Simulation summary

We ran r2SCAN molecular dynamics on one impact of a neutral 25 eV Kr atom on Si0.5Ge0.5(100)-(2×1), with one Cl on each dimer atom (incident along the normal, aimed at a point 0.1 Å from the highest Si atom, on a line that passes 0.64 Å from Cl 1.9 Å above the top and 0.10 Å from Si at the top, slab at 0 K, at the moment of the greatest force on the projectile) (remark: one trajectory, not a mean) and found that its force on the projectile is 21.9 eV/Å, its distance from the projectile to the nearest Cl atom is 1.90 Å, its depth of the projectile (below the host's highest atom, negative above it) is -3.37 Å and its kinetic energy of the projectile is 12.48 eV.
We ran rev-vdW-DF2 on Ru(dmbd) adsorbed on Ru/Si-terminated CsCl-type RuSi(110) precovered with 14.4 Si per nm² (0.97 nm² cell, dmbd: 2,3-dimethylbutadiene) (remark: this method missed its lab check on clean surfaces) and found that its formation energy (against Ru(s), CH4(g) and H2(g)) is 3.80 eV and its change in adsorption energy from the clean surface (positive if weaker) is -1.23 eV.
We ran ωB97M-V//ωB97X-D3(BJ) on the gas-phase dissociation SbCl2(OiPr)⁻ → SbCl(OiPr)⁻ + Cl (remark: not checked against measurements) and found that its dissociation energy at 0 K is 3.49 eV.
When a Si atom (in C3H9Si; bonded to 3 C, and to O of the surface) of reacted SiMe3Cl (split into C3H9Si (on O) and Cl (on Al)) on Al2O3(1-102) (α phase, hydroxylated, terminal OH: 4.1 nm⁻², bridging OH: 4.1 nm⁻²) (coverage 0.82 × 10¹⁴ cm⁻²) is calculated with PBEsol ΔSCF on r2SCAN+rVV10 geometries (remark: its lab check passed, but had no case like this; other products may be lower), the core-level Si 2p3/2 binding energy (from the vacuum level of the adsorbate-free surface, calibrated to one measured line) is 106.21 eV.
When the pre-reaction complex of the gas-phase oxidative addition Ru(CO)3 + SiHCl3 → RuH(SiCl3)(CO)3 (S = 0) is calculated with r2SCAN-D4//ωB97X-D3(BJ) (ωB97X-V for some structures) (remark: not checked against measurements), the enthalpy at 298 K relative to the separated reactants is -75.4 kJ/mol.
We ran HSE06 ΔSCF on r2SCAN geometries on Si on C's site next to interstitial F in 4H-SiC (space group P63mc) (4H polytype, charge +1, on the C site with 4 Si at 1.89 Å, atom: C with 5 Si at 1.92 to 2.38 Å, 4.0 Å from the defect) (remark: such values missed their lab check) and found that its core-level C 1s binding-energy shift (relative to the same site in the perfect crystal) is 0.77 eV and its core-level C 1s binding-energy shift (relative to the mean over C's sites in the perfect crystal) is 0.79 eV.
We ran r²SCAN on hexagonal tantalum nitride (space group #187) (structure type WC, tensile axis ∥ [2-1-13], other σ_ij = 0) (remark: past the first instability in r2SCAN) and found that its lowest phonon frequency (over a small supercell's wavevectors without the translations, negative if imaginary, at 15% tensile strain) is -1.38 THz.
When the vacancy-vacancy pair (V(O)–V(O)) in monoclinic hafnia (space group #14) (O sites with 3 Hf ligands, mean bond length 2.08 Å, and 3 Hf ligands, mean bond length 2.08 Å, net spin moment 1 μB when the charge is +3 and 0 μB when it is +2) is calculated with DD-r2SCAN (remark: the pair isn't bound at some charges; such values missed their lab check), the relaxation energy (charge +3, from the geometry of charge +2) is 0.92 eV, the Huang Rhys factor (charge +3, from the geometry of charge +2) is 31, the effective phonon energy (charge +3, along the +3/+2 configuration coordinate) is 23 meV, the relaxation energy (charge +2, from the geometry of charge +3) is 1.09 eV, the Huang Rhys factor (charge +2, from the geometry of charge +3) is 36 and the effective phonon energy (charge +2, along the +3/+2 configuration coordinate) is 24 meV.